First-principles data

According to ωB97M-V//r2SCAN+rVV10, the reaction Al* + 3 F* + NMe3(g) → AlF3(NMe3)(g) at the added Al atom (originally bonded to 5 F) on α-AlF3(01-12) with an added AlF3 monomer (A = 1.92 nm² per surface cell) (remark: not checked against measurements) has an overall reaction energy per atom removed of 1.26 eV.
According to DD-PBE0 on HSE06 geometries, C replacing O in polar orthorhombic hafnium oxide (Pca21) (charge +3, spin 1/2, on the O site with 4 Hf at a mean 2.18 Å, about C1 symmetry, nucleus: O with 1 C at 1.39 Å and 3 Hf at 2.18 to 2.32 Å, 1.39 Å from the atom with the most spin) (remark: the electron may be partly the host's own) has an isotropic ¹⁷O hyperfine coupling a of -11.1 MHz, an axial ¹⁷O hyperfine coupling b (A∥ = a + 2b) of -14.6 MHz, a quadrupole coupling eQVzz/h of ¹⁷O of -6.70 MHz and a net spin on the atom (in its Voronoi cell) of 0.087 electrons.
According to HSE06-D3(BJ) on r2SCAN+rVV10 geometries, an antiparallel bilayer of PtS2 on H-MoTe2 in AbA CbA stacking (stacking order: bottom → top, anions: uppercase, in-plane lattices: strained to match) (remark: not checked against measurements; sensitive to the layer spacing, which this method didn't relax) has an energy relative to AbA BaC stacking of 3.76 meV per unit cell.
At the harmonic transition-state theory on optB88-vdW//rev-vdW-DF2 level, the dissociation of adsorbed CH3O into adsorbed HCHO and H on the Co/Si-terminated CoSi2(110) surface (remark: the same calculation in rev-vdW-DF2 missed its lab check on barriers; the barrier may be too low, as DFT didn't follow the whole path) shows a log10 of the forward rate constant in s⁻¹ (200 °C) of -1.5, a log10 of the forward rate constant in s⁻¹ (300 °C) of 0.8, a log10 of the forward rate constant in s⁻¹ (400 °C) of 2.4 and a log10 of the backward rate constant in s⁻¹ (300 °C, per site at unit coverages) of 3.4.